Calculated properties

crystal; symmetry; case; theory; enthalpy of formation [eV/atom]
Hg3SeTe2; Cm, no. 8; Cm atomic arrangement; PBEsol; -0.15